{"compound": "4H-SiC", "space_group": "P63mc", "system": "Ti on Si's site next to a vacancy of Si, on the hexagonal site of Si and the quasi-cubic site of Si, net spin 3 μB at charge -1 and 2 μB at charge -2", "method": "r2SCAN meta-GGA", "remark": "the same atoms are lower as another defect; the spin is unsure; such barriers missed their lab check, and real ones can be far lower", "classical electron trapping barrier from configuration-coordinate potential energy curves, defect charge -1 before capture [eV]": 0.50, "Marcus-theory energy barrier to electron capture, initial charge -1 [eV]": 0.31, "classical thermal barrier for hole capture from the 1D configuration-coordinate model, starting charge state -2 [eV]": 2.15, "ΔEb for h⁺ capture (Marcus), initial charge state -2 [eV]": 2.03}
{"compound": "orthorhombic HfO2", "space_group": "Pca2_1, no. 29", "system": "C substituting for O (C_{O}), on the O site with 4 Hf neighbours at a mean 2.18 Å, net spin 0 μB at charge +6 and 1 μB at charge +5, in a metastable form at charge +5", "method": "HISS", "remark": "it has rearranged away from the named sites; one charge is never the lowest (negative U); an unsure charge correction; a lower structure may be missing; from an extrapolated curve; such barriers missed their lab check, and real ones can be far lower", "classical electron trapping barrier from configuration-coordinate potential energy curves, defect charge +6 before capture [eV]": 0.25}
{"compound": "beta-Si3N4", "space_group": "P6_3/m, no. 176", "system": "Ti–vacancy complex (Ti_{Si}–V_{N}), on the N site with 3 Si neighbours at a mean 1.73 Å, net spin 0 μB at charge -1 and 1 μB at charge -2, in a metastable form at charge -2", "method": "DD-r2SCAN", "remark": "such barriers missed their lab check, and real ones can be far lower", "classical electron trapping barrier from configuration-coordinate potential energy curves, defect charge -1 before capture [eV]": 1.05, "Marcus-theory energy barrier to electron capture, initial charge -1 [eV]": 1.04}
{"compound": "monoclinic InGaZnO4", "space_group": "P2/m, no. 10", "system": "W–vacancy complex (W_{In}–V_{Ga}), with its cations ordered, on the In site with 6 O neighbours at a mean 2.19 Å, net spin 2 μB at charge +2 and 1 μB at charge +1", "method": "r2SCAN meta-GGA", "remark": "one charge would lose its carrier to a band; such barriers missed their lab check, and real ones can be far lower", "classical electron trapping barrier from configuration-coordinate potential energy curves, defect charge +2 before capture [eV]": 1.25, "classical thermal barrier for hole capture from the 1D configuration-coordinate model, starting charge state +1 [eV]": 0.16}
{"compound": "corundum (Al2O3)", "system": "Cu interstitial (Cu_{i}), net spin 0 μB at charge +1 and 1 μB at charge 0", "method": "HSE06 hybrid DFT", "remark": "one charge is never the lowest (negative U); the carrier changes its orbital on the way; from an extrapolated curve; such barriers missed their lab check, and real ones can be far lower", "classical electron trapping barrier from configuration-coordinate potential energy curves, defect charge +1 before capture [eV]": 0.30, "Marcus-theory energy barrier to electron capture, initial charge +1 [eV]": 0.30}
{"compound": "cubic Y2O3", "system": "Cu substituting for Y (Cu_{Y}), on the Y site with 6 O neighbours at a mean 2.28 Å, net spin 1 μB at charge -1 and 0 μB at charge -2", "method": "HISS", "remark": "it has rearranged away from the named sites; the host also self-traps holes; from an extrapolated curve; such barriers missed their lab check, and real ones can be far lower", "classical thermal barrier for hole capture from the 1D configuration-coordinate model, starting charge state -2 [eV]": 1.40}
{"compound": "HfZrO4", "space_group": "Pc", "system": "F on O's site next to interstitial H, on the O site with 1 Hf + 2 Zr neighbours at a mean 2.11 Å, net spin 1 μB at charge +1 and 0 μB at charge 0, in a metastable form at charge +1", "method": "HISS", "remark": "one charge is never the lowest (negative U); such barriers missed their lab check, and real ones can be far lower", "classical electron trapping barrier from configuration-coordinate potential energy curves, defect charge +1 before capture [eV]": 0.63, "Marcus-theory energy barrier to electron capture, initial charge +1 [eV]": 0.53}
{"compound": "diamond cubic Si", "system": "Sn–F complex (Sn_{Si}–F_{i}), net spin 1 μB at charge 0 and 0 μB at charge -1, in a metastable form at charge 0", "method": "DD-r2SCAN", "remark": "one charge is never the lowest (negative U); from an extrapolated curve; such barriers missed their lab check, and real ones can be far lower", "classical electron trapping barrier from configuration-coordinate potential energy curves, defect charge 0 before capture [eV]": 0.78, "classical thermal barrier for hole capture from the 1D configuration-coordinate model, starting charge state -1 [eV]": 0.05}
{"compound": "wurtzite GaN", "system": "Fe interstitial (Fe_{i}), net spin 4 μB at charge +2 and 3 μB at charge +1", "method": "r2SCAN meta-GGA", "remark": "the carrier changes its orbital on the way; a real capture probably passes through an excited state; from an extrapolated curve; such barriers missed their lab check, and real ones can be far lower", "classical electron trapping barrier from configuration-coordinate potential energy curves, defect charge +2 before capture [eV]": 0.09}
{"compound": "w-AlN", "system": "Hf substituting for Al (Hf_{Al}), net spin 0 μB at charge +1 and 1 μB at charge 0", "method": "DD-r2SCAN", "remark": "from an extrapolated curve; such barriers missed their lab check, and real ones can be far lower", "classical electron trapping barrier from configuration-coordinate potential energy curves, defect charge +1 before capture [eV]": 0.06}
{"compound": "bixbyite In2O3", "space_group": "Ia-3, no. 206", "system": "Re substituting for In (Re_{In}), on the In site with 6 O neighbours at a mean 2.19 Å, net spin 1 μB at charge +3 and 2 μB at charge +2", "method": "DD-r2SCAN", "remark": "from an extrapolated curve; such barriers missed their lab check, and real ones can be far lower", "classical electron trapping barrier from configuration-coordinate potential energy curves, defect charge +3 before capture [eV]": 0.07}
{"compound": "rutile TiO2", "system": "Ga substituting for Ti (Ga_{Ti}), net spin 2 μB at charge +1 and 1 μB at charge 0", "method": "DD-r2SCAN", "remark": "depends on the cell's size; the host also self-traps holes; from an extrapolated curve; such barriers missed their lab check, and real ones can be far lower", "classical thermal barrier for hole capture from the 1D configuration-coordinate model, starting charge state 0 [eV]": 0.15, "ΔEb for h⁺ capture (Marcus), initial charge state 0 [eV]": 0.15}